DFT results

- bixbyite In2O3 (space group Ia-3), Ga on In's site next to N on O's site, charge +2, spin 1/2, on the In site with 6 O at a mean 2.19 Å, about C1 symmetry, nucleus: In with 6 O at 2.13 to 2.34 Å, 3.32 Å from the atom with the most spin: PBEsol on HSE06 geometries quadrupolar coupling constant CQ of ¹¹⁵In 186 MHz, atomic spin population (Voronoi partitioning) 0.013 electrons